First-principles data

LiBa4Bi3O12 (space group Im-3m), -1% uniaxial strain along [111]
functional: PBEsol
remark: doubtful: two programs disagree under PBEsol
computed band gap: 0.36 eV